We ran PBEsol+DMFT on the (11-20) surface of Co6Pd in R-3m (3.8 Å film) and found that its maximum long-time d-shell magnetic moment in the paramagnetic phase is 1.537 Bohr magnetons, its highest instantaneous on-site magnetic moment of the d electrons is 1.864 Bohr magnetons and its m*/m_band is 3.645. When the (100) surface of MnAu6Ag2 in C2/m (8.6 Å film) is calculated with DFT-LDA, the magnetic moment per atom is 0.5 μ_B/atom.